Simulation summary

Ti₆Al₂PN in C2/m, no. 12 by r2SCAN meta-GGA → transverse sound velocity vt of the polycrystalline aggregate 4.446 km/s, θD from elastic constants 592.1 K
HfO₂ (hafnium oxide) in Pbcn, no. 60 by TPSS → CBM effective mass 0.97 m_e